Calculated properties

With DFT (LDA), we obtain for WMo [Cmmm] an average DOS within approximately ±0.2 eV of the Fermi level of 0.550 states/eV per atom.
Calculations on HfPd2NiSi4 [Pm, #6] with LAK yield an average DOS within approximately ±0.2 eV of the Fermi level of 0.442 states/eV per atom.